Calculations on a Ga atom (bonded to 4 O; 3.80 Å from the defect) at an O vacancy holding one H (charge +1; as H on metal; the missing O was bonded to 2 Ga and 1 Zn; nearest metals Zn at 1.6 Å, Ga at 1.7 Å, Ga at 3.1 Å, Ga at 3.1 Å and Ga at 3.3 Å) in amorphous 1:4:1 indium-gallium-zinc oxide with HSE06 on r²SCAN geometries (remark: such values missed their lab check; a learned potential made the glass) yield a ⁷¹Ga quadrupolar coupling constant C_Q of 24.3 MHz.
With PBE0-D4//rev-vdW-DF2, we obtain for the sublimation 1/2 Ga2(CH2SiMe3)4(dmae)2(s) → GaC12H32NOSi2(g) (CH2SiMe3 has SMILES C[Si](C)(C)[CH2-]) (molecular crystal, space group C2/c, 2 formula units per primitive cell, hypothetical packing copied from the In analogue) (remark: the same calculation in rev-vdW-DF2 missed its lab check on differences between like compounds) a static sublimation energy without vibrational contributions of 117.4 kJ/mol and a heat of sublimation at 298 K (approximated as static energy − 2RT) of 112.4 kJ/mol.
With r²SCAN on HSE06 geometries, we obtain for the complex formed by a vanadium atom occupying a silicon lattice site and a chlorine atom occupying a carbon lattice site in 4H-SiC (4H polytype, charge +2, spin 1, on the quasi-cubic site of C and the quasi-cubic site of Si, about C3v symmetry, nucleus: Cl with 3 Si at 2.29 Å and 1 V at 2.35 Å, part of the defect, 2.35 Å from the atom with the most spin) a ³⁵Cl quadrupole coupling constant of 5.51 MHz and a N↑ − N↓ in the atom's Voronoi cell of 0.044 electrons.
With r²SCAN, we obtain for Cr-doped Σ5 (310)[001] symmetric tilt grain boundary of bcc Mo (one solute atom per 0.78 nm²) (remark: this method missed its lab check) a segregation energy at the preferred site with respect to the substitutional position in bulk Mo (negative = exothermic) of -0.21 eV.
Calculations on an In atom (bonded to 6 O; 2.50 Å from the defect) at interstitial H (charge -1; as a hydroxyl; nearest metals In at 2.5 Å, In at 2.5 Å, In at 2.7 Å, Zn at 2.8 Å and In at 2.9 Å) in amorphous In-Zn oxide (In:Zn = 1:1) with r²SCAN (remark: not checked against measurements; a learned potential made the glass; it may ionize in a larger cell; metals trap two of the electrons, and in HSE06 such forms are almost never as stable as charge +1; without the cell's charged background, about 0.2 eV higher per unit of positive charge; with the core hole its sign may differ) yield a ΔEB(In 1s, initial state) with respect to the pristine-film In average of -0.01 eV and an In 1s binding energy shift without final-state effects, relative to the same atom in the absence of the defect of -0.11 eV.
With HSE06, we obtain for a magnesium atom occupying a titanium lattice site (Mg_Ti) in rhombohedral TiBaO₃ (remark: the host's gap is unsure) a (0/−2) transition level above the valence band of 0.90 eV and a (0/−2) transition level below the conduction band of 3.26 eV.
Calculations on the recoil ejection of HfCl(OH2) from the surface of amorphous HfO2 with 6.7 OH per nm², then modified (added HCl: 3.3 per nm²) (kick along the outward normal to the group fragment of 1 Hf, 1 Cl, 1 O and 2 H as a whole, which has 5 Hf-O bonds to the surface and whose Hf lies 2.37 Å below the highest atom, 1.19 nm² cell at 0 K) with RPBE on r²SCAN geometries (remark: not checked against measurements; a learned potential made the glass) yield a frozen-atom removal energy (to take neutral fragment of 1 Hf, 1 Cl, 1 O and 2 H far away with every atom frozen) of 17.50 eV.
Calculations on the reaction 1/2 H2(g) → H(surface) on initially bare Co(0001), after adsorbing 28.5 H per nm² (0.63 nm² cell) with RPBE//r²SCAN+rVV10 (remark: r2SCAN+rVV10 missed its lab check; a lower structure may exist; its electronic state is in doubt) yield an average ΔE of reaction over the coverage range from zero to the present coverage of -0.10 eV and a mean energy of reaction for raising the coverage from 19.0 per nm² to this value of 0.31 eV.